Computed values

HfSn2S4Se2 (Cm), -1.2% biaxial strain in the (001) plane by rVV10 → lowest optical phonon at the zone centre (negative if imaginary) 40.70 cm⁻¹
cubic CaZn3O4 (P-43m, No. 215) by PET-OMAD-S (machine-learned potential) (remark: without LO-TO splitting) → highest zone-center phonon frequency 508 cm-1